Calculated properties

formula, symmetry, method, remark, result
Li6O2Te, Fd-3m, r2SCAN meta-GGA, -, average volume per atom 13.1 Å³ per atom
F4LaO2Ta, I4/m, r2SCAN meta-GGA, -, high-frequency dielectric constant ε∞ (r2SCAN) 3.24
Ir3Sc2Si, P6_3/mmc, r2SCAN meta-GGA, -, average volume per atom 15.8 Å³ per atom
CuMg2P3Sr2, P6_3/mmc, HSE06 hybrid DFT, -, calculated minimum direct energy gap 2.00 eV
CaCs2F4, I4/mmm, "a learned potential, on slabs that it relaxed and DFT didn't", -, "area-weighted surface energy of the Wulff shape (MLIP-relaxed slabs, no DFT relaxation) 0.31 J/m²; area fraction of the dominant facet family in the Wulff shape (MLIP-relaxed slabs, no DFT relaxation) 51 %; Wulff shape flatness (MLIP-relaxed slabs, no DFT relaxation) 1.86; elongation of the equilibrium crystal shape from slabs relaxed with a machine-learned potential rather than DFT 1; Wulff shape sphericity (MLIP-relaxed slabs, no DFT relaxation) 0.80"
PdS6TaV, Cm, r2SCAN+rVV10, the magnetic order is undecided, maximum on-site magnetic moment 0.15 μB; saturation magnetic polarisation Js 0.01 T; absolute spin polarisation at the Fermi level 10 %; min(E_non-FM) − EFM 0.0 meV per magnetic atom
Sr2CuO2Br, R-3m, DD-r2SCANH with spin-orbit coupling, -, calculated band-gap energy 5.25 eV
Ba2CaCrO6, Fm-3m, r2SCAN meta-GGA, -, net magnetic moment μ 0.00 Bohr magnetons per atom